- Fe4Ir3 (C2/m), (11-2) surface: r2SCAN surface energy σ 2.32 J/m^2
- LaPdAs(11-24) surface (P6_3/mmc): r2SCAN surface energy σ 1.03 J/m^2
- Sc6As2S(21-30) surface (P-62m): r2SCAN surface energy σ 1.10 J/m^2
- ErSi(0 0 1) surface (Pnma): r2SCAN surface energy σ 1.40 J/m^2
- Cr3Si-type Mo3Si(3 1 0) surface: PBEsol surface energy σ 3.07 J/m^2
- cubic perovskite RbPaO3(3 1 0) surface: r2SCAN+rVV10 surface energy σ 1.21 J/m^2
- Be8HgCd7Ge16P32(1 0 0) surface (I-4): r2SCAN surface energy σ 1.41 J/m^2
- Zr3Si2(3 0 1) surface (P4/mbm): r2SCAN+rVV10 surface energy σ 2.38 J/m^2
- Ti3Ge (P42/n), (110) surface: r2SCAN surface energy σ 1.80 J/m^2
- WCo(20-23) surface (P6_3/mmc), no spin: PBEsol surface energy σ 3.68 J/m^2
- RbTlSe3 (P21/c), (100) surface: r2SCAN (remark: perhaps lowered by a distortion) surface energy σ 0.10 J/m^2
- Y3Ni2In3(10-11) surface (P-62m), no spin: r2SCAN surface energy σ 1.21 J/m^2
- Be8Sn7GeAs12P4(1 0 0) surface (P1): r2SCAN (remark: may be polar) surface energy σ 0.96 J/m^2
- YPd5Al2 (I4/mmm), (114) surface: r2SCAN surface energy σ 1.57 J/m^2
- PbMg24Zn4Ni3O32(1 0 0) surface (I4/mmm): r2SCAN+U surface energy σ 0.87 J/m^2
- Ta5Se2(0 0 1) surface (I4/mmm): r2SCAN+D4 surface energy σ 0.20 J/m^2
- La4Rh3(3 2 1) surface (I-43d): r2SCAN+rVV10 (remark: perhaps lowered by a distortion) surface energy σ 1.13 J/m^2
- CuInSiTe4(1 0 1) surface (I-4): r2SCAN+rVV10 surface energy σ 0.49 J/m^2
- Ta4N5(1 3 0) surface (I4/m): PBEsol surface energy σ 1.65 J/m^2
- PbGe7 (P-43m), (100) surface: LDA surface energy σ 0.84 J/m^2
- Ca3Pd2Al9(0 1 2) surface (Immm): r2SCAN+rVV10 surface energy σ 1.25 J/m^2
- Ho2HgO4(0 0 1) surface (C2/m): r2SCAN surface energy σ 0.66 J/m^2
- BaSm2Te4(0 0 1) surface (Pnma): r2SCAN+rVV10 surface energy σ 0.58 J/m^2
- WCo3(11-24) surface (P-6m2): r2SCAN surface energy σ 2.26 J/m^2